Simulation summary

crystal, symmetry, case, theory, remark, p-orbital spin population in the atom's PAW sphere [electrons]
quartz (SiO2), P3_221, "nearest-neighbor Ge_Si–V_O pair, charge +1, spin 1/2, about C1 symmetry, nucleus: O with 1 Si at 1.61 Å and 1 Ge at 1.75 Å, 1.75 Å from the atom with the most spin, the highest in isotropic coupling's size of 3 such", HSE06, this charge is never the stable one, 0.066